Q: What does PBEsol give for InNiAu [F4̄3m, No. 216]?
A: The heat of formation is 0.13 eV per atom.

Task: estimate the LDA result for HfNbSi2CGe3 [Cm].
Answer: calculated band gap 0.00 eV

Q: What does r2SCAN give for SrAg6F8 [R-3] (remark: doubtful: it relaxed to a cell whose proportions differ from the given one's by over 8%)?
A: The ΘD (elastic) is 139.1 K.

Q: What does Stillinger-Weber (force field) give for Hg5Se2Te3 [R3m] (+1.5% uniaxial strain along [1-100])?
A: The strain energy per atom is 0.971 meV/atom and the uniaxial normal stress (compression negative) is 0.666 GPa.